DFT results

With r2SCAN+rVV10, we obtain for a normal Ge–Ge bond close to the interface between a nitrided GeO2 film and a (001)-oriented Ge substrate (1.1 Å into the Ge from interface 2, total charge 0, reaction: Ge-Ge + H2 → Ge-H + H-Ge) (remark: one path at one site in one model; not checked against measurements) a forward barrier of 2.54 eV, a reverse barrier of 1.74 eV and a reaction energy (final less initial state) of 0.80 eV.